Calculated properties

With r²SCAN+rVV10 with HSE06 band edges, we obtain for R3m ZrCl2(0001) on P42/mnm MnO2(100) a valence-band edge of ZrCl₂ above that of MnO₂ of 1.47 eV and a conduction-band edge of ZrCl₂ above that of MnO₂ of 1.06 eV.
With r²SCAN+rVV10 with HSE06 band edges, we obtain for a Pb₂O₃(100) [P2₁/c]/Si₃N₄(101̄0) [P6₃/m] stack a valence-band edge of Pb₂O₃ above that of Si₃N₄ of 0.222 eV and a conduction-band edge of Pb₂O₃ above that of Si₃N₄ of -3.58 eV.
With r²SCAN+rVV10 with HSE06 band edges, we obtain for a KYS₂(101̄4) [R3̄m]/CuInSe₂(110) [I4̄2d] stack a valence-band edge of KYS₂ above that of CuInSe₂ of -1.36 eV and a conduction-band edge of KYS₂ above that of CuInSe₂ of 1.15 eV.
With r²SCAN+rVV10 with HSE06 band edges, we obtain for P31c Ge3N4(10-10) on P63/mmc InGaO3(0001) a valence-band edge of Ge₃N₄ above that of InGaO₃ of 1.12 eV and a conduction-band edge of Ge₃N₄ above that of InGaO₃ of 1.64 eV.
With r²SCAN+rVV10 with HSE06 band edges, we obtain for a Mg₂Sn(111) [Fm3̄m]/GeO₂(101̄0) [P3₁21] stack a valence-band edge of Mg₂Sn above that of GeO₂ of 4.71 eV and a conduction-band edge of Mg₂Sn above that of GeO₂ of -0.680 eV.
With r²SCAN+rVV10 with HSE06 band edges, we obtain for a SrIn₂O₄(100) [Pnma]/BN(0001) [P6₃/mmc] stack a valence-band edge of SrIn₂O₄ above that of BN of 0.415 eV and a conduction-band edge of SrIn₂O₄ above that of BN of -1.61 eV.
With r²SCAN+rVV10 with HSE06 band edges, we obtain for Pmn21 Cu2MgSiSe4(010) on F-43m ZnS(111)A a valence-band edge of Cu₂MgSiSe₄ above that of ZnS of 0.585 eV and a conduction-band edge of Cu₂MgSiSe₄ above that of ZnS of -0.702 eV.
Calculations on Fd-3m ZnAl2S4(110) on F-43m BN(110) with r²SCAN+rVV10 with HSE06 band edges yield a valence-band edge of ZnAl₂S₄ above that of BN of 0.556 eV and a conduction-band edge of ZnAl₂S₄ above that of BN of -1.82 eV.
With r²SCAN+rVV10 with HSE06 band edges, we obtain for P63mc InN(11-20) on R3m MoS2(0001) a valence-band edge of InN above that of MoS₂ of 0.0618 eV and a conduction-band edge of InN above that of MoS₂ of -0.664 eV.
With r²SCAN+rVV10 with HSE06 band edges, we obtain for a TlAlF₄(001) [P4/mmm]/NdN(100) [Fm3̄m] stack (remark: 4f levels left out) a valence-band edge of TlAlF₄ above that of NdN of -3.14 eV and a conduction-band edge of TlAlF₄ above that of NdN of 1.63 eV.
With r²SCAN+rVV10 with HSE06 band edges, we obtain for Pmn21 AgCd2GaS4(100) on F-43m ScPdSb(110) a valence-band edge of AgCd₂GaS₄ above that of ScPdSb of -1.74 eV and a conduction-band edge of AgCd₂GaS₄ above that of ScPdSb of 0.0821 eV.
Calculations on an AlGaAs₂(112) [P4̄m2] [zincblende (110)]/MoSe₂(0001) [P6₃/mmc] stack with r²SCAN+rVV10 with HSE06 band edges yield a valence-band edge of AlGaAs₂ above that of MoSe₂ of -0.176 eV and a conduction-band edge of AlGaAs₂ above that of MoSe₂ of 0.172 eV.